DFT results

Calculations on CHOH on C₂H₅-precovered Ru(101̄5) (5.9 C₂H₅/nm²) (slab cell with a surface area of 1.35 nm²) with optB88-vdW//rev-vdW-DF2 (remark: the same calculation in rev-vdW-DF2 missed its lab check on clean surfaces; the layer rearranges into a higher form than its reference, and a lower one may exist; the layer has a lower arrangement that the search missed; the search may have missed a lower arrangement of the layer) yield an energy of formation from CH₄(g), H₂O(g) and H₂(g) of 1.23 eV and an E_ads − E_ads(clean surface), positive if weaker of 0.37 eV.
Calculations on a Si atom (in H8NSi3; bonded to 3 H and N; Si-N 1.78 Å) of reacted trisilylamine (split into H8NSi3 (on Ga and O) and H (on Ga)) on pristine (010) facet of β-phase Ga₂O₃ (θ = 0.73 nm⁻²) with r2SCAN+rVV10 (remark: the surface is metastable, as it has a lower form; other products may be lower) yield a length of the shortest silicon–hydrogen bond of 1.47 angstrom, a largest bond length d(Si–H) of 1.50 angstrom and a height above the topmost non-hydrogen atom of the adsorbate-free surface of 2.2 angstrom.
Calculations on a Zn atom (bonded to 4 O; 2.58 Å from the defect) at interstitial H (charge +1; as a hydroxyl; nearest metals Zn at 2.2 Å, Zn at 2.3 Å, Zn at 2.4 Å, Zn at 2.5 Å and Zn at 2.6 Å) in amorphous In-Zn mixed oxide with a molar In-to-Zn ratio of 1:5 with r2SCAN (remark: not checked against measurements; a learned potential made the glass; without the cell's charged background, about 0.2 eV higher per unit of positive charge; with the core hole its sign may differ) yield a Zn 1s BE shift (initial state only) vs. mean Zn BE of the defect-free film of 0.32 eV and an initial-state Zn 1s core-level binding energy shift relative to the same atom in the defect-free structure of 0.13 eV.
Calculations on a Si dangling bond (backed by three O) near the interface of SiO2 on Si(001) (model 3) (3.6 Å into the amorphous SiO2 from interface 2, total charge 0, reaction: Si• + H2O → Si-OH + H) with HSE06 (remark: one path at one site in one model; the bonds that change differ from those named; the products have a lower arrangement; not checked against measurements) yield a final-state energy relative to the isolated neutral dangling bond and gas-phase H₂O of -0.55 eV.
With r2SCAN, we obtain for diffusion of the pair of substitutional P and a vacancy on Si sites in bulk C11b MoSi2 (remark: not checked against measurements) a migration energy of 0.86 eV.
Calculations on a Si vacancy near the relaxed Si₀.₅Ge₀.₅(001)/SiO₂ interface (1.8 Å into the Si0.5Ge0.5 from interface 2, at a site bonded to 1 Ge + 1 O + 2 Si) with HSE06 (remark: one site in one model; the defect moves or rebonds away from this site; includes a wider rearrangement of the stack; not converged with the cell's size; this method missed its lab check) yield a +1/0 trap level above the Si₀.₅Ge₀.₅ valence band edge of 0.03 eV, a CTL (+1/0) depth below the Si₀.₅Ge₀.₅ CBM of 0.90 eV, a (+1/0) charge transition level above the VBM of amorphous SiO₂ of 4.28 eV and an energy from the +1/0 transition level up to the amorphous SiO₂ CBM of 3.19 eV.
With r2SCAN, we obtain for the complex formed by a Si substitutional on Y and a Hf substitutional on Y (SiY–HfY) in cubic Y₂O₃ (charge 0, C1 symmetry, local vibrational mode: the 2nd highest of 3, mainly a stretch of O-Si) (remark: its lab check passed, but had no case like this) a harmonic wavenumber ν̃ of 754 cm⁻¹, a harmonic vibrational frequency with silicon-30 substituted for the defect's silicon-28 atom of 746 cm⁻¹ and a harmonic vibrational frequency with ¹⁸O substituted for ¹⁶O at an O site 1.70 Å from the defect Si atom of 733 cm⁻¹.
With PBEsol on HSE06 geometries, we obtain for a Ru substitutional on Zn (RuZn) in wurtzite ZnO in P6₃mc (charge 0, spin 2, about Cs symmetry, nucleus: O with 4 Zn at 1.97 to 1.98 Å, 3.59 Å from the atom with the most spin) a ¹⁷O isotropic hyperfine coupling constant of -0.07 MHz, an A_dip(¹⁷O) (A∥ = A_iso + 2A_dip) of -0.37 MHz, an oxygen-17 quadrupole coupling constant (QCC) of -0.29 MHz and a net spin within the atom's Voronoi cell of 0.004 electrons.
With B3LYP-D4/C-PCM with no outer waters, we obtain for [NbO(HSO₄)(SO₄)(H₂O)₃]⁰(aq) (pentagonal bipyramidal, singlet, ligand bound by 3 sulfuryl O, protonated at sulfuryl O; ligand, in any protonation state: sulfate) a bond distance d(O–H) for the H with the most positive atomic charge of 0.974 angstrom, a vibrational zero-point energy of 331.3 kJ/mol and a co-ordination number of the niobium centre of 7.
With TASK on r2SCAN geometries, we obtain for the P-4m2 phase of Si₃Ge with zinc substituted for 2.08% of its silicon atoms (7.5×10²⁰ dopants per cm³) (ordered alloy host, neutral dopants in a periodic supercell, site with 2 Si and 2 Ge neighbors, lattice fixed at undoped r2SCAN values, C2v site, without spin-orbit coupling) (remark: not checked against measurements; another form is close in energy, and other methods may prefer it; the mass is rough, as the band is strongly mixed) a relative band velocity at EF (doped/undoped, with the dopant-array band-folding correction) of 0.88.
Calculations on a Zn atom (bonded to 4 O; 3.20 Å from the defect) at an O vacancy holding two H (charge +2; as one H on metal and a hydroxyl; the missing O was bonded to 4 Zn; nearest metals Zn at 1.9 Å, Zn at 1.9 Å, Zn at 2.0 Å, Zn at 2.0 Å and Ga at 3.6 Å) in amorphous In-Ga-Zn-O (In:Ga:Zn = 5:1:6) with r2SCAN (remark: such values missed their lab check; a learned potential made the glass; the sign means little, as η is near 1) yield a ⁶⁷Zn quadrupole coupling constant (C_Q) of 11.2 MHz and an EFG tensor asymmetry of 0.94.
Calculations on the reaction MoO2(acac)2* → MoO2(CH3C(O)CC(CH3)O)(acac)* + H* on Mo(110) precovered with 4.6 O per nm² (1.75 nm² cell, acac: acetylacetonate) with r2SCAN+rVV10//rev-vdW-DF2 (remark: the same calculation in rev-vdW-DF2 missed its lab check on clean surfaces' barriers) yield a forward barrier Ea,fwd, referenced to the adsorbed reactant of 0.67 eV, a transition-state level on the energy profile, with the gas-phase reactant as zero of -5.48 eV and a ΔETS relative to the clean surface (gas-phase reference for both) of 0.50 eV.
With r2SCAN+rVV10 on rescaled rev-vdW-DF2 geometries, we obtain for outward Cl diffusion at TaSi₂(101̄2) (Si-terminated) (from the preferred subsurface site in the top 2.15 Å to the preferred adsorption site, at 1.0 Cl atoms per nm²) (remark: not checked against measurements; a host atom moved far off its site; metastable, as a structure with a displaced host atom lies over 1 eV lower; the saddle leads to a state with a displaced host atom; not the effective barrier, as the route passes a lower minimum that would trap the atom) an ETS − EIS without zero-point energy of 0.25 eV.
Calculations on the band of the As-H stretch of AsH2 bonded to Si (the lower in wavenumber of 2 such; one mode per cell) at the reacting site after the step AsH3(g) → AsH2* + H* (at the two atoms of one dimer (bare Si and bare C)) on Si(001)-2×1 surface without adsorbates (2.4 nm² per periodic cell) with rev-vdW-DF2 (remark: the product may have lower forms) yield a band position (harmonic approximation) of 2040 cm⁻¹.
Calculations on a wurtzite Al₀.₆₇Sc₀.₃₃N(0001) film sandwiched between Ti-terminated TiN(111) electrodes under short-circuit conditions (8 cation planes thick, ordered alloy with zigzag chains of the rarer cation, rock-salt TiN strained to fit the film, abrupt single-domain model, polarized from bottom to top, with one added N atom in the layer of cation plane 2 from the bottom, one per 55 Å², neutral cell, planes counted from the interface that the polarization points away from) with r2SCAN+rVV10 (remark: not checked against measurements; the electrode is strained by up to 5.6%) yield a cation ⟨q_Bader⟩ in cation layer 1 of 2.16 e, a cation ⟨q_Bader⟩ in cation layer 2 of 2.23 e, a cation ⟨q_Bader⟩ in cation layer 3 of 2.23 e, a cation ⟨q_Bader⟩ in cation layer 4 of 2.23 e, a cation ⟨q_Bader⟩ in cation layer 5 of 2.23 e and a cation ⟨q_Bader⟩ in cation layer 6 of 2.23 e.
With PBEsol, we obtain for an isolated Zr adatom on W(211) a place-exchange energy with a surface atom of 0.356 eV.
With PBEsol on HSE06 geometries, we obtain for the complex formed by an interstitial H atom and an interstitial H atom (Hᵢ–Hᵢ) in rutile TiO₂ in P4₂/mnm (charge 0, spin 1, about C1 symmetry, nucleus: Ti with 6 O at 1.99 to 2.04 Å, 7.49 Å from the atom with the most spin) (remark: not checked against measurements) a CQ(⁴⁷Ti) of 6.47 MHz.
With HSE06//r2SCAN+rVV10, we obtain for the removal of one surface atom as GeCl2(g) on Si₀.₅Ge₀.₅(100)-(2×1):Cl surface (one Cl on each dimer atom) with 13.1 O per nm² then adsorbed (1.23 nm² slab cell) (remark: not checked against measurements; a rebuilt layer, which a real surface needn't reach; an upper bound; one random arrangement of the alloy) a removal energy at the easiest site found, with any ligands taken from the surface of 1.66 eV.
Calculations on O at an interstitial site near the interface between the MoS₂ monolayer and its amorphous HfO₂ overlayer (0.1 Å into the monolayer MoS2 from interface 2, bonded to 3 Hf at charge +2, bonded to 3 Hf at charge -2) with HSE06+D3(BJ) (remark: one site in one model; includes a wider rearrangement of the stack; the defect moves or rebonds away from this site; its depth differs with its charge; this method missed its lab check) yield an effective U for charge state 0 of 2.66 eV and an effective U for charge state -1 of -1.64 eV.
With r2SCAN, we obtain for Pca2₁ HfO₂ with Sr on 3.12% and W on 3.12% of the cation sites (0 GPa, one Hf₃₀SrWO₆₄ quasirandom supercell, spatially uniform +P to −P switching, tetragonal pathway) (remark: the same calculation in r2SCAN+rVV10 missed its lab check; probably an upper bound; the tetragonal structure is distorted; real films switch at far lower fields) a forward-switching intrinsic Ec, from the steepest gradient of the energy–polarization path of 11.2 MV/cm and an intrinsic coercive field from the maximum slope of the switching path, backward of 10.7 MV/cm.
With r2SCAN+rVV10, we obtain for the band of the O-C stretch of CH3 bonded to O (one mode per cell) at the reacting site after the step O-HfCl3* + MeOH → O-HfCl2(OMe)* + HCl (earlier: HfCl4 binds at O-H and loses Cl as HCl) on hydroxylated α-cristobalite SiO₂(101) (single silanols, 4.9 OH/nm²) (1.6 nm² per periodic cell) (remark: the product may have lower forms) a ⟨d⟩ of the stretching bonds of 1.418 angstrom, a Cartesian interatomic force constant along the bond of 20.4 eV/Å² and a proportion of the band due to the named motion of 72 %.
With PBEsol, we obtain for an ordered alloy with Te on 1 of 8 P sites in InP in F4̄3m (cell formula In₈P₇Te, SG F4̄3m, charge 0, tensile axis [111], other σij = 0) a Cauchy stress at 15% tensile strain of 9.57 GPa, a Cauchy stress at 17.5% tensile strain of 9.89 GPa, a Cauchy stress at 18.8% tensile strain of 9.69 GPa and a Cauchy stress at 20% tensile strain of 9.10 GPa.
With LC-ωPBE-D3(BJ)/SMD//B3LYP-D4, we obtain for the rupture of the Si–N bond of Si(NHSiH₃)₂(NH₂)-NH₂ (a molecular model of silicon nitride) by the HF₂⁻ anion together with the NH₄⁺ cation in water (reactants plus 3 explicit H2O, preformed etchant complex conc. 1 M, associative mechanism, alt. to lowest path found) (remark: this method missed its lab check; ωB97M-V's Si-N barriers are far below those from measured etch rates) a Gibbs energy of activation at 25 °C taken as the largest increase from the reactants or any preceding minimum of 29.9 kJ/mol.
Calculations on a single W adatom on the Cu(100) surface whose outermost layer is one-quarter Ga with RPBE (remark: not checked against measurements; the adatom is metastable, as it's lower once it enters or rearranges the surface; functionals disagree on its spin; the added element's arrangement is assumed) yield a ΔE_hop, easy direction of 0.685 eV and an activation energy for adatom exchange with a surface atom of 0.250 eV.
With r2SCAN ΔSCF on HSE06 geometries, we obtain for an Al atom (bonded to 4 O at 1.75 to 1.79 Å; 1.9 Å from the defect's centre; 3.3 Å into the amorphous Al2O3 from the interface) at an O vacancy (charge 0; 1.7 Å into the amorphous Al2O3 from the interface) in a stack of cation-terminated In₀.₅Ga₀.₅As(001)/Al₂O₃ heterostructure (remark: atoms' shifts narrowly missed their lab check; one small model of the interface; the alloy is an ordered stand-in; includes a wider rearrangement of the stack; its carriers may lie in a trap of the stack's own; the frozen core made Al's shifts 12% off in test molecules) an Al 2p binding energy shift relative to the average inside the defect-free amorphous Al₂O₃ of 0.50 eV.
Calculations on ZrO₂ in the polar orthorhombic Pca2_1 phase (coherent (nucleation-free) switching through Pbcm, oxygen shifting across the cation planes, (011) film, +2% biaxial strain) with LDA (remark: not checked against measurements) yield a ferroelectric switching energy barrier of 132.3 meV per formula unit and a ½ΔP on switching, c-axis component of 68.2 μC/cm2.
With r2SCAN molecular dynamics, we obtain for one impact of a neutral 50 eV Ar atom on mixed NH₂/NH₃-terminated AlN(0001), 3:1 NH₂:NH₃ over the top Al atoms (impact along the surface normal, b = 0.88 Å relative to H 0.5 Å above the top and b = 0.77 Å relative to H 0.3 Å above the top, slab at 0 K, depths from the host's highest atom, sign negative above it) (remark: one trajectory, not a mean) a projectile kinetic energy at 27.8 fs of 8.87 eV, a projectile kinetic energy at 38 fs of 6.57 eV, a projectile kinetic energy at 64.9 fs of 1.96 eV, a projectile kinetic energy at 136.7 fs of 2.86 eV, a projectile kinetic energy at 182.7 fs of 3.96 eV and a projectile kinetic energy at 210.2 fs of 4.05 eV.
Calculations on randomly placed Mo atoms on Ta sites in cubic TaC in Fm3̄m (12.0 defects per 100 lattice sites, i.e. 24% of the Ta sublattice) with PBEsol yield a Fermi-level DOS per atom of 0.31 states/(eV atom).
Calculations on the complex formed by an interstitial H atom and a Mg substitutional on Al (Hᵢ–Mg_Al) in rhombohedral AlLaO₃ in R3̄c (charge 0, atom: Mg with 1 H at 1.88 Å and 6 O at 1.91 to 2.10 Å, part of the defect) with r2SCAN yield a QTAIM atomic charge of Mg in the ground state of 1.65 e.
With PBEsol, we obtain for perovskite BaTiO3 with 1 La for Ba and 1 N for O in 8 formula units (lowest arrangement found, stress-free, space group Cm, pseudocubic axes a ≤ b ≤ c) (remark: not checked against measurements; includes local shifts around the defects) a mean polar off-centring of titanium along the a axis of 0.066 angstrom, a mean Ti polar displacement along the b axis of 0.066 angstrom and an average polar displacement of Ti along c of 0.124 angstrom.
With HSE06, we obtain for a Tc substitutional on In (TcIn) in bixbyite In₂O₃ in Ia3̄ (charge +3, spin 1/2, on the In site with 6 O at a mean 2.19 Å, about C2 symmetry, nucleus: O with 4 In at 2.12 to 2.24 Å, 4.2 Å from the atom with the most spin, mean of 2 alike) a ¹⁷O A-tensor eigenvalue of smallest magnitude of -1.75 MHz, an intermediate-magnitude principal value of the ¹⁷O hyperfine tensor of -1.99 MHz, a ¹⁷O A-tensor eigenvalue of largest magnitude of -5.95 MHz and a core correction A1c to the ¹⁷O Fermi-contact hyperfine coupling of 0.95 MHz.
Calculations on the IrO₂/o-Hf₀.₅Zr₀.₅O₂/IrO₂ stack in short circuit ((001)-oriented Pca2_1 film, O-terminated (100) electrodes) (8 cation planes thick, ordered alloy, rutile IrO2 strained to fit the film, abrupt single-domain model, polarization counted from cubic fluorite, with 1 O added for each outermost cation at its top interface) with RPBE on r2SCAN+rVV10 geometries (remark: not checked against measurements) yield an energy difference between polarization states (up minus down) of -1.02 J/m².